| crystal | system | method | remark | P.E. w.r.t. the resting slab and a non-interacting projectile [eV] |
|---|---|---|---|---|
| α-Al₂O₃(0001) covered by 15.3 bridging OH groups per nm² | one impact of a neutral 25 eV Ar atom, incident along the normal, on a line that passes 1.44 Å from H 0.8 Å above the top and 0.95 Å from O at the top, slab at 0 K, at the moment of the greatest force on the projectile | r²SCAN+rVV10 on r²SCAN geometries | not checked against measurements; one trajectory, not a mean | 7.18 |
| Si–H-terminated α-cristobalite SiO₂(101) (4.9 Si–H nm⁻²) | one impact of a neutral 25 eV Ar atom, incident along the normal, on a line that passes 0.66 Å from H 0.8 Å above the top and 1.16 Å from Si 0.5 Å below the top, slab at 0 K, at the moment of the greatest force on the projectile | r²SCAN+rVV10 on r²SCAN geometries | not checked against measurements; one trajectory, not a mean | 13.29 |
| β-Si₃N₄(0001) (clean, reconstructed surface) | one impact of a neutral 15 eV Ar atom, incident along the normal, aimed at a point 0.1 Å from the highest Si atom, on a line that passes 0.10 Å from Si 0.6 Å below the top and 1.66 Å from N at the top, slab at 0 K, at the moment of the greatest force on the projectile | PBEsol on r²SCAN geometries | not checked against measurements; one trajectory, not a mean | 8.76 |
| Br-Si(100)(2×1) with one Si-Br bond on each dimer atom | one impact of a neutral 5 eV Cl atom, incident along the normal, aimed at a point 0.1 Å from the highest Si atom, on a line that passes 0.77 Å from Br 2.1 Å above the top and 0.10 Å from Si at the top, slab at 0 K, at the moment of the greatest force on the projectile | PBEsol on r²SCAN geometries | not checked against measurements; one trajectory, not a mean | 2.26 |